formula; space group; system; functional; ²⁷Al nuclear quadrupole coupling constant (NQCC) [MHz]; Voronoi spin population of the atom [electrons]
AlN; -; substitutional S on the N site (S_{N}), charge 0, spin 1/2, about Cs symmetry, nucleus: Al with 3 N at 1.88 to 1.89 Å and 1 S at 2.31 Å, with the most spin; PBEsol on HSE06 geometries; 7.14; 0.223
alpha-Al2O3; R-3c; Cl on O's site next to N on O's site, charge +1, spin 1/2, about C1 symmetry, nucleus: Al with 5 O at 1.87 to 1.99 Å and 1 N at 1.93 Å, 1.93 Å from the atom with the most spin; r2SCAN on HSE06 geometries; -4.28; 0.000